First-principles data

crystal; case; functional; remark; result
Ga2O3 in the amorphous phase; "Ga atom (neighbours O at 1.83, 1.88 and 1.88 Å; H at 1.52 Å; nearest metal Ga at 3.03 Å; 1.52 Å from the defect) at interstitial H (charge -1; as H on metal; nearest metals Ga at 1.5 Å, Ga at 2.9 Å, Ga at 2.9 Å, Ga at 3.0 Å and Ga at 3.0 Å)"; DFT-r2SCAN; "such values missed their lab check; a learned potential made the glass; usually not the lowest form at this charge; includes a lasting rearrangement of the glass"; "NQCC C_Q for Ga-71 -28.9 MHz; asymmetry parameter η of the electric field gradient tensor 0.08"
InGaZnO4 in the amorphous phase; "Ga atom (with a share of the trapped electrons; neighbours O at 1.85, 1.86 and 1.93 Å; nearest metal Zn at 2.55 Å; 3.03 Å from the defect) at interstitial H (charge -1; as a hydroxyl; nearest metals Zn at 2.5 Å, Zn at 2.5 Å, Ga at 2.7 Å, In at 2.9 Å and Ga at 3.0 Å)"; HSE06 on r2SCAN geometries; "such values missed their lab check; a learned potential made the glass; it may ionize in a larger cell; metals trap two of the electrons, and in HSE06 such forms are almost never as stable as charge +1"; "NQCC C_Q for Ga-71 14.7 MHz; asymmetry parameter η of the electric field gradient tensor 0.62"
amorphous InGaO_x (In/Ga = 1/5); Ga atom (bonded to 4 O at 1.82 to 1.85 Å) (the higher in coupling of 2 such), defect-free, quenched sample 2; r2SCAN with semicore states; "such values missed their lab check; a learned potential made the glass"; NQCC C_Q for Ga-71 -10.6 MHz
In-Ga-Zn oxide (amorphous, 2:2:1 metal atomic ratio); Ga atom (bonded to 4 O at 1.82 to 1.89 Å) (the higher in coupling of 2 such), defect-free, quenched sample 1; DFT-r2SCAN; "such values missed their lab check; a learned potential made the glass"; "NQCC C_Q for Ga-71 9.1 MHz; asymmetry parameter η of the electric field gradient tensor 0.88"
amorphous GaZnO_x (Ga/Zn = 2/1); "Ga atom (neighbours O at 1.82, 1.90 and 1.91 Å; H at 1.58 Å; nearest metal Ga at 3.23 Å; 1.58 Å from the defect) at an O vacancy holding two H (charge 0; as two H on metals; the missing O was bonded to 3 Ga; nearest metals Ga at 1.9 Å, Ga at 2.0 Å, Ga at 2.4 Å, Ga at 3.3 Å and Ga at 3.4 Å)"; DFT-r2SCAN; "such values missed their lab check; a learned potential made the glass"; "NQCC C_Q for Ga-71 -14.9 MHz; asymmetry parameter η of the electric field gradient tensor 0.33"
In-Ga-Zn oxide (amorphous, 2:1:1 metal atomic ratio); "Ga atom (neighbours O at 1.82, 1.88 and 1.88 Å; H at 1.63 Å; nearest metal Zn at 3.15 Å; 1.63 Å from the defect) at an O vacancy holding one H (charge -1; as H on metal; the missing O was bonded to 2 Ga and 1 Zn; nearest metals Ga at 1.7 Å, Ga at 1.9 Å, Zn at 2.4 Å, Ga at 2.6 Å and Ga at 3.7 Å)"; DFT-r2SCAN; "such values missed their lab check; a learned potential made the glass; the structure isn't a minimum in HSE06; metals trap two of the electrons, and in HSE06 such forms are almost never as stable as charge +1"; "NQCC C_Q for Ga-71 -13.6 MHz; asymmetry parameter η of the electric field gradient tensor 0.82"
In-Ga-Zn oxide (amorphous, 1:3:2 metal atomic ratio); "Ga atom (bonded to 4 O; 3.54 Å from the defect) at interstitial H (charge -1; as H on metal; nearest metals Zn at 1.6 Å, In at 2.1 Å, Ga at 2.4 Å, Ga at 3.1 Å and Ga at 3.2 Å)"; HSE06 on r2SCAN geometries; "such values missed their lab check; a learned potential made the glass; usually not the lowest form at this charge; includes a lasting rearrangement of the glass"; NQCC C_Q for Ga-71 -15.6 MHz